Compound	Symmetry	System	Functional	Strain energy [meV per atom]	Average in-plane stress (tensile positive) [GPa]
ScInGa$_{2}$Al$_{2}$N$_{6}$	Cm, #8	under biaxial strain of +0.5% in the (100) plane	r2SCAN	0.515	1.524